Mg2Al2Se3Te2 [P-3m1] was studied in PET-OMAD-S+D3(BJ) (machine-learned potential), where its heat of formation equals -0.82 eV per atom. Within WC, CrVCoSi [F-43m] (remark: doubtful: it includes the strain energy of another functional's geometry) is found to have a heat of formation of -0.40 eV per atom. YGaN2 [P3m1] was studied in AM05, where its computed band gap equals 0.94 eV. Mg2SnO4 [Pbam] was studied in MGGAC, where its computed lowest direct bandgap equals 4.186 eV. Within DD-RSH-CAM, Ca2AuO2Br [R-3m] (-1.5% biaxial strain in the (0001) plane) is found to have a computed lowest direct bandgap of 4.984 eV. BaSnZnSb2 [Cmc21] was studied in DFT-HSE06, where its density of states N(E) averaged over approximately EF ± 0.2 eV equals 0.078 states/eV per atom. Within MACE-MPA-0 (machine-learned potential), MgScTiCSn [Pmmm] (+2.25% uniaxial strain along [010], other dimensions held) (remark: without LO-TO splitting) is found to have a highest phonon wavenumber at q = 0 (without LO–TO splitting) of 415 cm⁻¹. In2O3 [P63/mmc] (at 4 GPa) was studied in DFT-HSE06, where its computed band gap equals 2.33 eV. In experiments on In2O3 (Ia-3) at ambient pressure, the band gap is 2.8 eV (indirect). HfGe [Pnma] was studied in DFT-HSE06, where its volume equals 18.2 Å³ per atom. Within DFT-HSE06, TiRuAgPt [Pmmm] is found to have a computed band gap of 0.00 eV. Within PET-MAD-S 1.6 (machine-learned potential), ordered ZnGe0.5Si0.5N2 [I-4] is found to have a bulk modulus of 192 GPa. MgNiCuZn [F-43m] (at 5 GPa) was studied in PET-OMat-S (machine-learned potential), where its volume equals 12.8 Å³ per atom. ordered Sr0.5Ca1.5GeO4 [Pm] was studied in DFT-HSE06, where its avg. NN distance at the Ge site (6 neighbors) equals 1.970 angstrom. Within OFR2, CdPo [F-43m] is found to have a heat of formation of -0.28 eV per atom. Within r²SCAN-L, WPt3Zn2 [P4/mmm] is found to have a heat of formation of -0.43 eV per atom. Within DFT-HSE06, TiTa2Mn [P4/mmm] is found to have a volume of 15.9 Å³ per atom. Within DFT-r2SCAN, AgZn3InS5 [P1] is found to have a wavenumber of the lowest-lying optical phonon at the Brillouin zone centre (negative if imaginary) of 44.88 cm⁻¹, an ε∞ (isotropic average) of 5.780 and a n∞ (orientational average) of 2.404. As measured, AgZn3InS5 (phase not stated) has a refractive index of 2.43 (at 639 nm, along c, 298 K). Within PET-OMat-S (machine-learned potential), ordered Sn0.3Ge0.1Si0.6 [R3m] is found to have a heat of formation of 0.15 eV per atom. Within DFT-r2SCAN, TaRu5 [Cmmm] is found to have a density of states N(E) averaged over approximately EF ± 0.2 eV of 0.940 states/eV per atom. NaGaGeO4 [I-4] was studied in DFT-HSE06, where its computed lowest direct bandgap equals 5.399 eV. CuCN [R3m] (on the lattice of AgCN) was studied in r²SCAN+D3(BJ) (remark: doubtful: it relaxed to a cell whose proportions differ from the given one's by over 8%), where its wavenumber of the lowest-lying optical phonon at the Brillouin zone centre (negative if imaginary) equals 194.7 cm⁻¹. Within rMS-RPBEl, Co2PtNi [I4/mmm] is found to have a density of states N(E) averaged over approximately EF ± 0.2 eV of 0.734 states/eV per atom, a mean Fermi velocity ⟨vF⟩ of 4.144 10⁵ m/s, an electron spin polarization in an energy window around EF of -55.61 % and a maximum site-projected spin moment of 1.971 μB. Cd2Hg4STe5 [P3m1] was studied in PBE0, where its computed lowest direct bandgap equals 0.485 eV. Ag4SnSb [P4/mmm] (+1.5% biaxial strain in the (110) plane, other dimensions held) was studied in PET-MAD-S 1.6 (machine-learned potential), where its E_strained − E_unstrained equals 4.757 meV atom⁻¹ and its average in-plane stress (tensile positive) equals 2.397 GPa. Within DFT-HSE06, TlVF6 [R-3m] is found to have a computed lowest direct bandgap of 3.682 eV. ZnVO3 [Cmcm] was studied in DFT-PBEsol (remark: doubtful), where its directional harmonic mean hole mass ⟨1/mh*⟩⁻¹ equals 8.424 m0. Within MACE-MPA-0 (machine-learned potential), ordered Sr0.5Ca0.5Y2Ag2Au [Imm2] is found to have a G_VRH of 24.58 GPa, a Young's modulus (Voigt–Reuss–Hill average) of 63.38 GPa, a max. Γ phonon freq. (computed cell) of 151.0 cm⁻¹, an energy relative to the composition-weighted average of CaY2Ag2Au and SrY2Ag2Au in their I4mm forms of 2.251 meV atom⁻¹, a Hill-averaged Poisson ratio of 0.289 and a longitudinal sound velocity vl (polycrystalline) of 3.392 km/s. PbTiF6 [Fm-3m] (+3% uniaxial strain along [001]) was studied in DFT-r2SCAN (remark: doubtful), where its birefringence n∥ − n⊥ relative to the optic axis equals -0.005. AlClIBr [P1] was studied in vdW-DF3-opt1, where its heat of formation equals -1.36 eV per atom. Within DFT-PBEsol, Hf2PdTe6 [R-3] is found to have a volume of 28.2 Å³ per atom. Within DFT-r2SCAN, ZrSi2C3 [P3m1] (remark: doubtful) is found to have an ε∞ (isotropic average) of 11.61 and a n∞ (orientational average) of 3.408. Within DFT-r2SCAN, CsKCaH4 [I4mm] is found to have a bulk modulus of 17 GPa.